Simulation summary

Crystal; Symmetry; Case; Method; Remark; Result
KNaAl2Te4; I422; uniaxial strain ε = +3% along [001]; vdW-DF-cx; -; "energy relative to the unstrained structure 5.946 meV atom⁻¹; longitudinal stress in uniaxial tension (+) or compression (−) 2.064 GPa"
AgLuO2; I41/amd; -; r2SCAN meta-GGA; -; mean atomic volume 13.7 Å³/atom
TiNbN2; I41/amd; -; GGA-PBEsol; -; mean atomic volume 9.9 Å³/atom
BaMnSbBi; I4/mmm; -; GGA-PBE; -; softest optical mode frequency at q = 0 (negative if unstable) 14.80 1/cm
Pb2HfRuO6; C2/m; -; LAK; doubtful: it includes the strain energy of another functional's geometry; E_form -2.11 eV atom⁻¹
TiAl; P4/nmm; uniaxial strain ε = +1% along [110]; RPBE; -; mean atomic volume 17.0 Å³/atom
InGa5Al2N8; I-4m2; +1% biaxial strain in the (001) plane; GGA-PBEsol; -; mean atomic volume 11.7 Å³/atom
GeSiO4; Cmmm; +2.25% shear strain between [001] and [100]; HSE06 hybrid DFT; -; calculated band-gap energy 5.12 eV
Zr2NbO6; Immm; -; GGA-PBE; doubtful: it includes the strain energy of another functional's geometry; E_form -3.00 eV atom⁻¹
ZnBiF6; R-3; +1.2% uniaxial strain along [0001]; GGA-PBEsol; -; ⟨ε_⊥⟩ -0.914 %
Hf2Zr2C3N; R-3m; -; PET-OMat-S (machine-learned potential); -; mean atomic volume 12.6 Å³/atom
KBaZrNbO6; F-43m; under biaxial strain of +0.8% in the (001) plane; GGA-PBEsol; -; effective mass of electrons 0.48 mₑ